BaAlF6 (R-3m)
functional: r2SCAN
bare conduction-electron plasma energy E_p: 0.68 eV
minimum unscreened ħω_p over polarizations: 0.41 eV
lowest bulk plasmon energy: 1.59 eV
extent of the optically clear region above the plasmon energy: 9.16 eV
solar absorptance at zero transmittance: 84 %
visible light transmittance of a 10 nm film: 99 %

Tb2Tl (Pmmn, orthorhombic)
functional: r2SCAN
bare conduction-electron plasma energy E_p: 2.01 eV
minimum unscreened ħω_p over polarizations: 1.94 eV
lowest bulk plasmon energy: 11.96 eV
solar absorptance at zero transmittance: 47 %
visible light transmittance of a 10 nm film: 28 %
hyperbolic window width: 0.00 eV